First-principles data

Q: What does mTASK give for Ni_Rh in CsCl-type RhIn (25% Ni substitution)?
A: The density of states N(E) averaged over approximately E_F ± 0.4 eV is 0.515 states/eV per atom.

Task: estimate the HSE06 result for a neutral Ag vacancy (site 2 of 3) in LaAg6Al6 [C2/m] (26-atom cell).
Answer: density of states N(E) averaged over approximately E_F ± 0.4 eV 0.280 states/eV per atom